compound  space group  functional  theoretical band-gap energy [eV]
monoclinic RhSnS₃  P2₁/m, no. 11  r2SCAN+rVV10  0.00